Calculated properties

HSE06 ΔSCF on r2SCAN+rVV10 geometries predicts that an O atom (in C6H17HfN2O; bonded to H and Hf, and to Hf of the surface) of the adsorbed product of the step O-Hf(NEtMe)3* + H2O → O-Hf(NEtMe)2(OH)* + HNEtMe (earlier: Hf(NEtMe)4 binds at O-H and loses NEtMe as HNEtMe) on hydroxylated (-111) face of monoclinic-phase HfO2 bearing 2.3 terminal and 2.3 bridging OH groups per square nanometer (adsorption density 0.76 nm⁻²) (remark: its lab check passed, but had no case like this; the product may have lower forms) has a core-level O 1s binding energy (from the vacuum level of the adsorbate-free surface, calibrated to one measured line) of 537.33 eV and a core-level O 1s binding-energy shift (relative to the substrate's own line) of 2.13 eV.